{"compound": "amorphous Ga-Zn oxide (Ga:Zn = 1:5)", "system": "Zn atom (bonded to 4 O; 3.31 Å from the defect) at an O vacancy with one H 2.1 Å away (charge -1; as H on metal; the missing O was bonded to 1 Ga and 2 Zn; the metals nearest to the vacant site are Ga at 1.4 Å, Zn at 1.7 Å, Zn at 1.7 Å, Zn at 2.9 Å and Ga at 3.2 Å)", "method": "HSE06 on r2SCAN geometries", "remark": "such values missed their lab check; a learned potential made the glass; metals trap two of the electrons, and in HSE06 such forms are almost never as stable as charge +1", "C_Q (e²qQ/h) of ⁶⁷Zn [MHz]": 8.9}